isolated Bi adatom on Cl-covered Si(111) (Cl bound 1:1 to the top-layer Si atoms) by PBEsol (remark: the same calculation in r2SCAN+rVV10 missed its lab check on barriers; a barrier under about 0.01 eV isn't resolved; the adatom is metastable, as it's lower once it enters or rearranges the surface) → hopping barrier along the easiest diffusion direction 0.008 eV
single rhodium atom on the (0001) face of magnesium by r2SCAN+rVV10 (remark: this method missed its lab check on barriers) → hopping barrier along the easiest diffusion direction 0.198 eV
a single Na adatom on bare NiSi(010), in the setting Pnma, whose b is the shortest axis by RPBE (remark: the same calculation in r2SCAN+rVV10 missed its lab check on barriers; the thin slab distorts; the surface is metastable, as it has a lower form) → hopping barrier along the easiest diffusion direction 0.171 eV
a single Si adatom on bare InP(110) by HSE06//r2SCAN+rVV10 (remark: the same calculation in r2SCAN+rVV10 missed its lab check on barriers; the adatom is metastable, as it's lower once it enters or rearranges the surface) → hopping barrier along the easiest diffusion direction 0.452 eV, hopping barrier in the direction with the second-lowest diffusion barrier 0.779 eV
single tungsten adatom on Ta(110) whose surface layer is a quarter Cu by RPBE (remark: not checked against measurements; the added element's arrangement is assumed) → hopping barrier along the easiest diffusion direction 1.268 eV, E_a for exchange with a surface atom 0.497 eV
single cobalt adatom on Cu(111) whose surface layer is a quarter Au by RPBE (remark: not checked against measurements; the added element's arrangement is assumed) → hopping barrier along the easiest diffusion direction 0.244 eV
single Cu adatom on Pt(111) with both in-plane lattice constants reduced by 3% by PBEsol (remark: not checked against measurements) → hopping barrier along the easiest diffusion direction 0.161 eV
single platinum atom on the (100) face of iridium by r2SCAN+rVV10 (remark: this method missed its lab check on barriers) → hopping barrier along the easiest diffusion direction 1.048 eV, E_a for exchange with a surface atom 1.049 eV
a single In adatom on bare WC(0001), ending in W by r2SCAN+rVV10 (remark: this method missed its lab check on barriers) → hopping barrier along the easiest diffusion direction 0.075 eV
single hydrogen atom on the (100) face of silver by RPBE (remark: the same calculation in r2SCAN+rVV10 missed its lab check on barriers) → hopping barrier along the easiest diffusion direction 0.012 eV
a single Mn adatom on Ti(0001) by RPBE (remark: the same calculation in r2SCAN+rVV10 missed its lab check on barriers; functionals disagree on its spin) → hopping barrier along the easiest diffusion direction 0.021 eV
individual H atom on an uncovered InAs(110) substrate by r2SCAN+rVV10 (remark: this method missed its lab check on barriers; the search for paths was incomplete) → hopping barrier along the easiest diffusion direction 0.951 eV
a single B adatom on Nb(110) by r2SCAN+rVV10 (remark: this method missed its lab check on barriers; the adatom is metastable, as it's lower once it enters or rearranges the surface; it may sink or react before it hops) → hopping barrier along the easiest diffusion direction 1.176 eV
single antimony atom on the (211) face of tungsten by PBEsol (remark: the same calculation in r2SCAN+rVV10 missed its lab check on barriers) → hopping barrier along the easiest diffusion direction 0.408 eV, hopping barrier in the direction with the second-lowest diffusion barrier 1.443 eV
single silicon atom on the (111) face of gold by r2SCAN+rVV10 (remark: this method missed its lab check on barriers) → hopping barrier along the easiest diffusion direction 0.206 eV, E_a for exchange with a surface atom 0.387 eV
single Ga atom adsorbed on monolayer hexagonal BN by r2SCAN+rVV10 (remark: this method missed its lab check on barriers; the search for paths was incomplete) → hopping barrier along the easiest diffusion direction 0.020 eV